Simulation summary

Q: What does DFT-PBEsol give for Sr$_2$CoZnO$_2$Te$_2$ [#156]?
A: The volume per atom is 22.1 Å³ per atom.

Q: What does DFT-r2SCAN give for BaBiCuS$_3$ [#63]?
A: The calculated density is 5.810 g/cm³, the ⟨d$_{NN}$⟩ is 2.581 Å, the cell parameter a is 4.083 Å, the b-axis length is 13.48 Å, the cell parameter along the c axis is 10.51 Å and the mean radius of the first coordination shell around the sulfur site is 2.531 Å.

Q: What does DFT (LDA) give for Na$_4$TeO$_5$ [#79] (-0.5% biaxial strain in the (110) plane)?
A: The calculated minimum direct energy gap is 1.999 eV.

Q: What does DFT-HSE06 give for Sr2TaNbN2O4 [P4cc]?
A: The calculated density is 6.776 g/cm³, the ⟨d$_{NN}$⟩ is 2.050 Å, the cell parameter a is 5.573 Å and the cell parameter along the c axis is 8.538 Å.

Q: What does rSCAN give for RbTaCl6 [C2/m] (remark: doubtful)?
A: The electron effective mass m* is 1.83 mₑ.

When unstrained UPSe (ZrSiS type, P4/nmm) is measured, the ordered moment is 1.4 μB (for U).
Task: estimate the DFT-r2SCAN result for UPSe [#129] (+0.8% uniaxial strain along [001]).
Answer: electronic DOS in a window of about ±0.2 eV centered on the Fermi energy 0.852 states/eV per atom, spin polarization P close to the Fermi level 84.78 %, max. atomic spin moment m$_s$ 2.423 μ_B, E$_{strained}$ − E$_{unstrained}$ 0.256 meV per atom and uniaxial stress (tension positive) 0.660 GPa

Q: What does DFT-r2SCAN give for Ti$_2$FeCu$_9$ [#123]?
A: The electronic DOS in a window of about ±0.4 eV centered on the Fermi energy is 0.876 states/eV per atom, the spin polarization P close to the Fermi level is -0.11 % and the max. atomic spin moment m$_s$ is 3.110 μ_B.

Q: What does rVV10 give for C17H15NO4 [P1] (+2% biaxial strain in the (001) plane) (remark: doubtful: the result may have an error that comes from the set-up or the analysis)?
A: The longest C bond length in the first coordination shell is 1.519 Å.

Q: What does DFT-PBEsol give for Zr4CrN5 [R-3m] (+1.2% uniaxial strain along [0001])?
A: The cell parameter a is 3.172 Å, the cell parameter along the c axis is 38.38 Å, the calculated density is 7.253 g/cm³, the ⟨d$_{NN}$⟩ is 2.217 Å, the distance from nitrogen to the closest atom in its first coordination shell is 2.115 Å and the longest N bond length in the first coordination shell is 2.286 Å.

Task: estimate the DFT-PBEsol result for K$_2$InBiBr$_6$ [#146].
Answer: lowest zone-centre optic mode frequency (negative when imaginary) 36.59 cm^-1

Task: estimate the PBEsol+SOC result for K$_2$FeSe$_2$O$_6$ [#166].
Answer: magnetization M 0.36 μB per atom

Task: estimate the PET-OMat-S+D3(BJ) (machine-learned potential) result for C$_{10}$H$_{12}$N$_2$ [#9] (remark: doubtful: it relaxed to a cell whose proportions differ from the given one's by over 8%).
Answer: lowest zone-centre optic mode frequency (negative when imaginary) 51.41 cm^-1